Computed values

Formula; Method; Result
sample 1 of Si₀.₅Ge₀.₅ contacted by amorphous Ti₀.₆₂(Si,Ge)0.38 with the Si atom at site 2 of plane 3 (adjacent to 2 Ge and 2 Si) replaced by C; r2SCAN; "ΔV on dopant incorporation -15.7 Å^3; post-dopant-removal residual energy 0.00034 eV; unrecovered volume change after removing the dopant (magnitude) 0.11 Å^3"
carbon jump from O-site NH via Si⁴⁺ to O, around site 19 (Si-O-Si bond angles 144° and 155°) in model A of the Si(001)/SiO₂ interface; HSE06 (CP2K, on relaxed structures); total-energy change for the migration step 2.03 eV
H hopping along O-Si⁴⁺-O at a Si(001)/SiO2 interface, model B (around 30: Si-O-Si 153° and 157°) at +1.0% strain; HSE06 (CP2K, on relaxed structures, arrangements: 3); formation energy referenced to the atom in crystalline Si 0.46 eV
Σ9(114) grain boundary in Mo (structure 2) with S at interstitial site 3; r2SCAN (CP2K, on a learned potential's structure, mesh ang: 28, transmission mesh ang: 130); RA product 1.196 fΩ m²
Si⁰–Si²⁺–O migration pathway for carbon at the interface of (001)-oriented silicon with SiO₂ (model B, entry 38: Si–Si = 2.33 Å, Si–O–Si = 147°); HSE06; activation energy for migration 2.49 eV
a Σ5(310) grain boundary in W with O in hole 1; r2SCAN (CP2K, on a learned potential's structure, mesh ang: 28, transmission mesh ang: 130); RA product 2.129 fΩ m²
Ga for Si in plane 3 (site 1, with 2 Ge and 2 Si as neighbours) at a contact of amorphous Ti0.50(Si,Ge)0.50 on Si0.5Ge0.5, sample 3; r2SCAN; "ΔV on dopant incorporation -4.83 Å^3; post-dopant-removal residual energy 0.0012 eV; unrecovered volume change after removing the dopant (magnitude) 0.19 Å^3"
Si migration along the Si²⁺–Si³⁺–O path at the Si(110)/SiO₂ interface (model B, entry 9, Si–Si bond length 2.30 Å, Si–O–Si bond angle 127°); PET-MAD (a learned potential); formation energy referenced to the atom in crystalline Si 4.53 eV
As substituting for Si on the film side of the interface between Si and amorphous Ti₀.₅₀Si₀.₅₀ (sample 6, site 1, coordinated by 2 Ti and 4 Si); HSE06+SOC; "segregation energy E_seg from the bulk -0.57 eV; electron Schottky barrier shift ΔφBn -0.176 eV"
O hopping along O-Si⁴⁺-O in large amorphous SiO2, model E (around 130: Si-O-Si 131° and 149°) at -2.2% strain; HSE06 (VASP, on a learned potential's structure); activation energy for migration 3.13 eV
O/Ru(0001) (3 L O₂ at 300 K); kinetic Monte Carlo on BEEF-vdW (VASP); atomic oxygen coverage Θ 0.50 ML
Sn-on-Si defect in atomic layer 2 (site 2, next to 4 Si atoms) of the Si/amorphous Ti₀.₃₃Si₀.₆₇ junction, sample 4; HSE06 (VASP, unrelaxed, spin orbit: False); "segregation energy E_seg from the bulk -0.04 eV; electron Schottky barrier shift ΔφBn -0.011 eV"
O adsorbed on monolayer Ru on Pt(111) after exposure to 30 L of O₂ at 400 K; the mean of r2SCAN and BEEF-vdW; "adsorption energy of the last O atoms added -2.27 eV; average adsorption energy per O atom -2.67 eV"
ruthenium (213̄0) grain boundary containing interstitial sulfur (site 1) and interstitial oxygen (site 3); r2SCAN; "volume expansion per unit boundary area 0.764 Å; RA product 1.185 fΩ m²"
(101̄1) GB in Ru with S substituting for Ru at the site of small Voronoi volume; LDA (Quantum ESPRESSO, on a learned potential's structure, grain ang: 13.5, mesh ang: 42, relaxed ang: 9); E_seg per defect -1.37 eV
Ca hop via O–Si⁴⁺–O in a-SiO₂ (model A, site 110, θ(Si–O–Si) = 150°, 144°, strain ε = +2.0%); r2SCAN (CP2K, on a learned potential's structure, mesh: 2, mesh basis: TZV2P); formation energy referenced to the atom in crystalline Si -0.03 eV
O adsorbed on monolayer Rh on Pt(111) after exposure to 30 L of O₂ at 200 K; kinetic Monte Carlo on the mean of r2SCAN and BEEF-vdW; atomic oxygen coverage Θ 0.70 ML
P-on-Si defect in atomic layer 3 (site 3, next to 4 Si atoms) of the Si/amorphous Co₀.₅₀Si₀.₅₀ junction, sample 2; r2SCAN (VASP, relaxed); "segregation energy E_seg from the bulk -0.63 eV; electron Schottky barrier shift ΔφBn -0.590 eV; ΔV on dopant incorporation 0.0846 Å^3"
substitutional Ga on Si site 1 (4 Si neighbors) in the film of the amorphous Ti₀.₃₃Si₀.₆₇/Si contact (sample 4); HSE06+SOC; "segregation energy E_seg from the bulk -1.10 eV; electron Schottky barrier shift ΔφBn 0.270 eV"
S-doped Ir Σ3(111) GB (substitution at the open site, 3-fold cell); r2SCAN; "E_seg per defect -0.42 eV; volume expansion per unit boundary area 0.800 Å"
B-on-Si defect in atomic layer 5 (site 1, next to 4 Si atoms) of the Si/amorphous Ti₀.₅₀Si₀.₅₀ junction, sample 26; HSE06 (VASP, unrelaxed, k points: 2); "segregation energy E_seg from the bulk -0.88 eV; electron Schottky barrier shift ΔφBn 1.03 eV"
Cu Σ11(332) grain boundary with O at interstitial site 1 and S substituted at the tight site; r2SCAN (our DFT code, on a learned potential's structure, mesh ang: 32); E_seg per defect -0.51 eV
the insertion of SiH2 into H3C-SiH2CH3; CCSD(T) at the basis limit; "E(TS) − E(separated reactants) for insertion 43.78 kJ mol⁻¹; overall reaction energy -215.76 kJ mol⁻¹"
S substituting for Ge in the amorphous layer at the Ti₀.₅₀(Si,Ge)0.50/Si₀.₅Ge₀.₅ interface (site 3, coordinated by 4 Ti and 3 Si, wide sample 3); HSE06 (VASP, unrelaxed); "segregation energy E_seg from the bulk -1.52 eV; electron Schottky barrier shift ΔφBn -0.046 eV"